{"compound": "Al_Ru at the Σ3 (112)[1-10] STGB in CsCl-type RuAl", "system": "one antisite atom per 0.87 nm²", "method": "r2SCAN", "remark": "not checked against measurements; the host has moments that may be an artifact", "ΔE_seg for the lowest-energy segregation site, bulk RuAl substitutional reference (negative = attractive) [eV]": -0.64}